DFT results

According to r2SCAN meta-GGA, the (110) face of CsCl-type nickel beryllide (treated as non-magnetic) has an electron work function of 5.2 eV.
According to r2SCAN meta-GGA, Ga3Co8Ta3TiSi in Pm-3m, #221 has a magnetic moment per atom of 0.5 μ_B/atom.
At the r2SCAN meta-GGA level, the (010) face of CuAg2SeBr2 in Imm2, #44 shows a surface formation energy of 0.1 J m⁻².
According to r2SCAN meta-GGA, minrecordite CaZnC2O6 has a formation energy of -2.0 eV atom⁻¹.
According to DFT (PBEsol), PbGa3ZnNi4 in P4/nmm, #129 has a bulk modulus of 117 GPa.
At the r2SCAN meta-GGA level, V16SnS24 in P-31m, #162 shows a ρ of 4.12 g/cm^3, a ΔE vs. competing phases of 77 meV atom⁻¹, an E_coh per atom of 4.78 eV atom⁻¹ and a density of states at the Fermi energy of 0.20 per eV per atom.
According to r2SCAN meta-GGA, GaCoW2 in P4/nmm, #129 has an atomic volume of 14 Å³ per atom.
At the r2SCAN meta-GGA level, the (001) face of Zr4BeSr23O32 in Cm, #8 (remark: may be polar) shows a surface formation energy of 0.6 J m⁻².
At the HSE06 hybrid DFT level, Na7SrAl8O15N in P1 shows a calculated E_gap with SO coupling of 3.71 eV.
At the r2SCAN meta-GGA level, BeZn3O4 in I-42m, #121 shows a magnetic moment per atom of 0.0 μ_B/atom.
At the r2SCAN meta-GGA level, GaMgS2Cl in P-3m1, #164 shows a sliding barrier ΔE_slide of 0.46 meV Å⁻² and an interlayer sliding barrier (at the harder gap if there are two) of 0.82 meV Å⁻².
According to r2SCAN meta-GGA, AuCaC3 in P-3m1, #164 has a ρ of 6.31 g/cm^3, an E_coh per atom of 5.95 eV atom⁻¹ and a density of states at the Fermi energy of 0.382 per eV per atom.
According to HSE06 hybrid DFT, Ga3In7GdCsTe12 in I222, #23 has a calculated bandgap energy of 0.6 eV.
According to r2SCAN meta-GGA, PbSnF4 in P4/mmm has a magnetic moment per atom of 0.0 μ_B/atom.
At the r2SCAN meta-GGA level, Sc2AsP in R-3m shows a ρ of 4.14 g/cm^3, a ΔE vs. competing phases of 3 meV atom⁻¹, an E_coh per atom of 5.22 eV atom⁻¹ and a density of states at the Fermi energy of 0.11 per eV per atom.
According to HSEsol, Zn16Ca7GeSb16 in C2/m, #12 has a magnetic moment per atom of 0.0 μ_B/atom.